DFT results

| Crystal | Symmetry | Functional | C11 [GPa] | C12 [GPa] | C13 [GPa] | C22 [GPa] | C23 [GPa] | C33 [GPa] |
|---|---|---|---|---|---|---|---|---|
| Y2CrSbO7 | Imma | r2SCAN+U | 338 | 120 | 114 | 348 | 120 | 344 |